- molybdenum(IV) oxybromide (MoOBr2) (space group C2/c): r²SCAN+U+rVV10 volume 25.9 Å³/atom
- Ti5O8 (space group P1): r²SCAN+U largest atomic moment 0.69 μB, magnetisation 0.00 T, lead of parallel spins over the best other order -17 meV per magnetic atom